With rev-vdW-DF2, we obtain for the reaction Ir(C2H4)2(Cp)* → Ir(C2H4)(Cp)* + C2H4* on Al/Ir-terminated IrAl(110) (remark: this method puts whole depositions too far uphill) a reaction energy (each species adsorbed separately) of -2.30 eV.
With rev-vdW-DF2, we obtain for the reaction CH3CH(CH3)OH* → CH3CH(CH3)O* + H* on Ni(111) (remark: not checked against measurements) a reaction energy (each species adsorbed separately) of -0.68 eV.